DFT results

With PBEsol on HSE06+D3(BJ) geometries, we obtain for an S vacancy (charge +1; spin moment 1 μB; 1.5 Å into the monolayer MoS2 from the interface; nearest its centre are S at 1.0 Å, Mo at 2.3 Å and S at 2.3 Å) in a stack of a-SiO$_2$/1L-MoS$_2$ heterostructure (remark: atoms' shifts narrowly missed their lab check; one small model of the interface; includes a wider rearrangement of the stack; atoms move off their sites) a change in initial-state S 2p binding energy caused by the defect at one atom 1.0 Å from its centre of 0.33 eV, a change in initial-state Mo 3d binding energy caused by the defect at one atom 2.3 Å from its centre of 0.39 eV, a change in initial-state S 2p binding energy caused by the defect at one atom 2.3 Å from its centre of 0.38 eV, a change in initial-state Mo 3d binding energy caused by the defect at one atom 2.4 Å from its centre of 0.37 eV, a change in initial-state S 2p binding energy caused by the defect at one atom 2.5 Å from its centre of 0.41 eV and a change in initial-state S 2p binding energy caused by the defect at one atom 3.2 Å from its centre of 0.43 eV.